First-principles data

## UFeSn (space group P-62m)
TM results
remark: doubtful
mean atomic volume: 18.6 Å^3/atom

## NaHCl2 (space group Pnnm), +1.5% [010] uniaxial strain
HSE results
mean atomic volume: 21.6 Å^3/atom